We ran rev-vdW-DF2 on the band of the Si-O stretch of O bonded to Ru and Si (one mode per cell) at the reacting site before the step O-Ru(C5H5)(CO)2* + H2O → O-Ru(OH)(CO)2* + CpH (earlier: RuCpEt(CO)2 binds at O-H and loses Et as C2H6) on (101)-oriented alpha-cristobalite SiO2 with 4.9 Q3 Si-OH surface sites per nm² (1.6 nm² surface cell) and found that its average length of the stretching bonds is 1.615 angstrom.
When the band of the Hf-O stretch of O bonded to three Hf and Si (mixed with the skeletal bend at Si bonded to two Cl, two O and Si; one mode per cell) at the reacting site after the step O-H* + Si2Cl6 → O-Si(SiCl3)Cl2* + HCl (SiCl3 = trichlorosilyl) on hydroxylated monoclinic HfO2(-111), with 2.3 terminal OH and 2.3 bridging OH per nm² (1.3 nm² cell) is calculated with r2SCAN+rVV10 (remark: the product may have lower forms), the average length of the stretching bonds is 2.344 angstrom and the axial component of the bond's Cartesian interatomic force constant is 0.0 eV/Å².
When the band of the Hf-O stretch of OH bonded to Hf (mixed with the symmetric Al-O stretch of OH bonded to two Al and Hf; one mode per cell) at the reacting site after the step O-HfCl3* + H2O → O-HfCl2(OH)* + HCl (earlier: HfCl4 binds at O-H and loses Cl as HCl) on hydroxylated α-Al2O3(0001), with 15.3 bridging OH per nm² (1.4 nm² cell) is calculated with PBEsol (remark: the product may have lower forms), the average length of the stretching bonds is 1.978 angstrom.
We ran r2SCAN+rVV10 on the band of the symmetric Si-C stretch of CH3 bonded to Si (one mode per cell) at the reacting site after the step SiMe3(NMe2) → SiMe3* + NMe2* on bare InAs(110) (1.6 nm² surface cell) (remark: the product may have lower forms) and found that its average length of the stretching bonds is 1.868 angstrom and its axial component of the bond's Cartesian interatomic force constant is 14.4 eV/Å².